| compound | space group | system | theory | average volume per atom [Å³ per atom] |
|---|---|---|---|---|
| BeCd3S2Te2 | R3m | - | SG4 | 26 |
| Mn$_{3}$Fe$_{3}$Co$_{2}$Ni$_{2}$ | #99 | -1.5% biaxial strain in the (001) plane | MEAM (force field) | 11 |
| layered perovskite Sr$_{2}$MoO$_{4}$ | - | +2% uniaxial strain along [001] | r2SCAN | 14 |
| TiVO$_{4}$ | #26 | +0.75% biaxial strain in the (001) plane | PBEsol | 16 |